First-principles data

Q: What does GGA-PBEsol give for TiAlN2 (No. 129)?
A: The density of states within about 0.2 eV of the Fermi level is 0.192 states/eV per atom.

Q: What does GGA-PBEsol give for vacancy-ordered double perovskite Cs2SnBr6?
A: The formation energy is -1.4 eV per atom.

Q: What does PW91 give for hcp Y (remark: without LO-TO splitting)?
A: The highest zone-center phonon is 148 cm⁻¹.

Q: What does GGA-PBEsol give for TiTaGe2 (P4/mmm)?
A: The volume is 16 Å³ per atom.

In experiments on unstrained AgInO2 (R-3m), the band gap is 2.0 eV.
Task: estimate the GGA-PBEsol result for delafossite AgInO2 (No. 166) (biaxially strained by -1% in the (0001) plane).
Answer: calculated band gap 0.3 eV

Q: What does WC give for B2 ZrRu (remark: without LO-TO splitting)?
A: The highest zone-center phonon is 189 cm⁻¹.

Q: What does PET-OMAD-S (machine-learned potential) give for Zn2SO (P-4m2)?
A: The elastic Debye temperature is 364.7 K.

Experimentally, unstrained ZnO (P63mc) has a band gap of 3.2 eV (bulk).
Q: What does GW (G0W0 from PBE) give for wurtzite ZnO (biaxially strained by -1% in the (0001) plane)?
A: The calculated smallest direct gap is 1.788 eV.